a mean-field microkinetic model on RPBE//rev-vdW-DF2 (worse than guessing on published processes) predicts that thermal-mode ALD Rh on Rh(211) (precursor: Rh(CH$_2$CHCH$_2$)$_3$, co-reactant: CH$_3$OH) (doses: 10 Pa for 2 s then 100 Pa for 10 s, with 5 s purges) (remark: this model missed its lab check; every site acts as a step edge in the model; the precursor already loosens a ligand as it lands; the model has no sink for the precursor's carbon, so any that stays limits growth; no growth of Rh, with solid C favoured; that may be false, as this functional puts deposition too far uphill) has a net GPC (Rh, 200 °C) of 0.00 atoms/nm², a net GPC (Rh, 300 °C) of 0.00 atoms/nm² and a net GPC (Rh, 400 °C) of 0.00 atoms/nm².